Calculated properties

## ordered CdSe₀.₂S₀.₈ [R3m]
HSE06 with spin-orbit coupling where it matters, averaged at 300 K, over all directions results
mean hole mass in HSE06: 0.63 mₑ